With DFT (PBEsol), we obtain for randomly placed Al vacancies in CuAl2 (I4/mcm) (11.9 per 100 lattice sites, or 18% of the Al sites) (remark: the lattice partly rebuilt itself on relaxing; a cell changed shape, which a film might not allow) a root-mean-square displacement of the atoms from their lattice sites of 0.97 Å and a largest principal strain against the perfect crystal at equal volume (in any cell, uncertain by up to 2 points) of 17.6 %.

With DFT (PBEsol), we obtain for random substitution of aluminum by molybdenum in AlMo<sub>3</sub> (Pm-3n, #223) (12.0 per 100 lattice sites, or 48% of the Al sites) a root-mean-square displacement of the atoms from their lattice sites of 0.02 Å and a largest principal strain against the perfect crystal at equal volume (in any cell, uncertain by up to 2 points) of 0.1 %.

With DFT (PBEsol), we obtain for vacancies created by randomly removing Si atoms in WSi<sub>2</sub> (I4/mmm, #139) (5.8 per 100 lattice sites, or 9% of the Si sites) a root-mean-square displacement of the atoms from their lattice sites of 0.08 Å and a largest principal strain against the perfect crystal at equal volume (in any cell, uncertain by up to 2 points) of 1.8 %.

With DFT (PBEsol), we obtain for random substitution of molybdenum by silicon in Mo<sub>3</sub>Si (Pm-3n, #223) (3.1 per 100 lattice sites, or 4% of the Mo sites) a root-mean-square displacement of the atoms from their lattice sites of 0.04 Å and a largest principal strain against the perfect crystal at equal volume (in any cell, uncertain by up to 2 points) of 0.3 %.